{"formula": "pristine W(110)", "case": "reaction Hf(NMe2)4 → C8H23HfN4* + H* (by C-H scission; Hf(NMe2)4 = tetrakis(dimethylamido)hafnium) at a full inhibitor layer of pyrrole (bound by pyrrole → C4H4N* + ½ H2; 4.7 per nm²), 1.48 nm² cell, gas at 10 Pa", "xc": "transition-state theory on optB88-vdW//r2SCAN+rVV10", "remark": "not checked against measurements; an unconfirmed saddle; with estimated vibrations", "log10 of the rate constant of the reaction from the adsorbed state in s⁻¹ (250 °C)": -9.8}